| formula | system | theory | remark | result |
|---|---|---|---|---|
| rutile TiO2 with 1 Al for Ti and 1 Sb for Ti in 8 formula units | lowest arrangement found, stress-free, space group Imm2, the ideal rutile cell's axes a ≤ b, single domain at 0 K and fixed strain | r2SCAN+rVV10 with PBEsol's Born charges and ε∞ | this method missed its lab check; functionals disagree on whether it's polar; undoped rutile TiO2 comes out much too soft | lowest principal static dielectric constant 80.4; intermediate principal component of the diagonalized static dielectric tensor 108; max. principal static k-value 424 |
| O vacancy occupied by two H in amorphous In-Ga oxide with In:Ga = 1:5 | mean over sites | HSE06 + transition-state theory with r2SCAN prefactors | a learned potential made the glass; not checked against measurements | log₁₀(k/s⁻¹), 2 M–H → H₂ via the lowest barrier, charge state 0, 100 °C -5.9; log₁₀(k/s⁻¹), 2 M–H → H₂ via the lowest barrier, charge state 0, 250 °C -0.4; log₁₀(k/s⁻¹), 2 M–H → H₂ via the lowest barrier, charge state 0, 400 °C 2.7 |
| W(110) (clean surface) | HfCl4 adsorbed on a full inhibitor layer of diethyl disulfide (bound by Et2S2 → 2 C2H5S*; 2.7 per nm²), 1.48 nm² cell | transition-state theory on optB88-vdW//r2SCAN+rVV10 | not checked against measurements; with estimated vibrations | log10[k_des,mol (s⁻¹)] at 150 °C 10.4; log10[k_des,mol (s⁻¹)] at 250 °C 11.6; log10[k_des,mol (s⁻¹)] at 350 °C 12.4 |
| clean RuAl(110) | surface Ru atom (bonded to H, 6 Al and 4 Ru; 0.1 Å above the adsorbate-free surface's top heavy atom) beside reacted AlHMe2 (split into C2H6Al (on Ru) and H (on Ru)), coverage 1.00 per nm² | PBEsol ΔSCF on r2SCAN+rVV10 geometries | its lab check passed, but had no case like this; other products may be lower | Ru 3d5/2 binding energy shift relative to the substrate peak -0.06 eV |